| Compound | System | Theory | Remark | Result |
|---|---|---|---|---|
| amorphous phase of GeSe$_2$ | reaction Ge-Se + H2S → Ge-SH + H-Se of one molecule with one Ge-Se bond, at one 2.44 Å bond picked for a low transition state, with the attacked Ge bonded to 2 Se, and the leaving Se to 2 Ge at an angle of 94° to the bond | r²SCAN+rVV10 | a learned potential made the glass | zero-point energy correction to the pre-reaction complex energy (relative to the free gas and the empty glass) 0.07 eV |
| amorphous GeSe | reaction Ge-Se + HF → Ge-F + H-Se of one molecule with one Ge-Se bond, at one 2.37 Å bond picked for a low transition state, with the attacked Ge bonded to 2 Se and 2 Ge, and the leaving Se to 2 Ge at an angle of 113° to the bond | r²SCAN+rVV10 | a learned potential made the glass | zero-point energy correction to the pre-reaction complex energy (relative to the free gas and the empty glass) 0.04 eV |
| amorphous phase of Al$_2$SiO$_5$ | reaction Al-O + HBr → Al-Br + H-O of one molecule with one Al-O bond, at one 1.92 Å bond picked for a low transition state and for a low product, with the attacked Al bonded to 5 O, and the leaving O to 3 Al at angles of 124° and 127° to the bond | r²SCAN+rVV10 | a learned potential made the glass | zero-point energy correction to the pre-reaction complex energy (relative to the free gas and the empty glass) 0.05 eV; zero-point energy (ZPE) contribution to the transition state energy, referenced to the isolated molecule and the empty glass 0.01 eV |
| amorphous organosilicate dielectric (SiCOH) containing one -CH3 group per silicon atom (simulated as Si$_{22}$C$_{22}$O$_{33}$H$_{66}$) | reaction Si-O + CH3OH → Si-OCH3 + H-O of one molecule with one Si-O bond, at one 1.63 Å bond picked for a low product, with the attacked Si bonded to 4 O, and the leaving O to 2 Si at an angle of 128° to the bond | r²SCAN+rVV10 | the glass is a bond-switching model | zero-point energy correction to the pre-reaction complex energy (relative to the free gas and the empty glass) 0.08 eV; zero-point energy (ZPE) contribution to the transition state energy, referenced to the isolated molecule and the empty glass -0.01 eV; ZPE(products) − ZPE(free reactant molecule) − ZPE(empty glass) 0.06 eV |
| amorphous phase of GeS$_2$ | reaction S-S + HCl → S-Cl + H-S of one molecule with one S-S bond, at one 2.05 Å bond picked for a low transition state, with the attacked S bonded to 1 S and 1 Ge, and the leaving S to 1 S and 1 Ge at an angle of 100° to the bond | r²SCAN+rVV10 | a learned potential made the glass | zero-point energy correction to the pre-reaction complex energy (relative to the free gas and the empty glass) 0.04 eV |
| BPSG oxide with atomic ratios B/Si = 3/14 and P/Si = 2/14 (simulation cell Si$_{28}$B$_6$P$_4$O$_{75}$) | reaction Si-O + H2S → Si-SH + H-O of one molecule with one Si-O bond, at one 1.66 Å bond picked for a low transition state, with the attacked Si bonded to 4 O, and the leaving O to 1 P and 1 Si at an angle of 123° to the bond | r²SCAN+rVV10 | the glass is a bond-switching model; other bonds change too; includes a lasting rearrangement of the glass | zero-point energy correction to the pre-reaction complex energy (relative to the free gas and the empty glass) 0.06 eV; zero-point energy (ZPE) contribution to the transition state energy, referenced to the isolated molecule and the empty glass 0.07 eV; ZPE(products) − ZPE(free reactant molecule) − ZPE(empty glass) 0.15 eV |
| amorphous SiOCN with 11% H (modelled as Si40O40N18C10H14) | reaction Si-C + CH3OH → Si-OCH3 + H-C of one molecule with one Si-C bond, at one 1.88 Å bond picked as typical, with the attacked Si bonded to 2 O, 1 N and 1 C, and the leaving C to 2 H and 2 Si at angles of 106°, 106° and 129° to the bond | r²SCAN+rVV10 | the glass is a bond-switching model | zero-point energy correction to the pre-reaction complex energy (relative to the free gas and the empty glass) 0.10 eV; zero-point energy (ZPE) contribution to the transition state energy, referenced to the isolated molecule and the empty glass -0.03 eV; ZPE(products) − ZPE(free reactant molecule) − ZPE(empty glass) 0.14 eV |
| amorphous phase of CaMgSi$_2$O$_6$ | reaction Si-O + NH3 → Si-NH2 + H-O of one molecule with one Si-O bond, at one 1.68 Å bond picked as typical, with the attacked Si bonded to 4 O, and the leaving O to 2 Si and 1 Ca at angles of 89° and 124° to the bond | r²SCAN+rVV10 | a learned potential made the glass; other bonds change too; includes a lasting rearrangement of the glass | zero-point energy correction to the pre-reaction complex energy (relative to the free gas and the empty glass) 0.17 eV; ZPE(products) − ZPE(free reactant molecule) − ZPE(empty glass) 0.18 eV |
| amorphous phase of As$_2$Se$_3$ | reaction As-As + HCl → As-Cl + H-As of one molecule with one As-As bond, at one 2.48 Å bond picked as typical, with the attacked As bonded to 2 Se and 1 As, and the leaving As to 2 Se and 1 As at angles of 97° and 102° to the bond | r²SCAN+rVV10 | a learned potential made the glass | zero-point energy correction to the pre-reaction complex energy (relative to the free gas and the empty glass) 0.03 eV |
| amorphous phase of HfAl$_2$O$_5$ | reaction Al-O + H2 → Al-H + H-O of one molecule with one Al-O bond, at one 1.79 Å bond picked as typical, with the attacked Al bonded to 4 O, and the leaving O to 1 Al and 2 Hf at angles of 120° and 128° to the bond | r²SCAN+rVV10 | a learned potential made the glass | zero-point energy correction to the pre-reaction complex energy (relative to the free gas and the empty glass) 0.17 eV |